Computed values

pristine tungsten (110) substrate, Cl atom (bonded to 3 W of the surface; one of 3 alike) of reacted InCl3 (split into In (on W) and 3 × Cl (on W)), coverage 0.88 per nm² / r2SCAN+rVV10 (remark: other products may be lower) / shortest bond length Cl-W (to the surface): 2.47 Å / longest bond length Cl-W (to the surface): 2.64 Å / height above the adsorbate-free surface's top heavy atom: 1.9 Å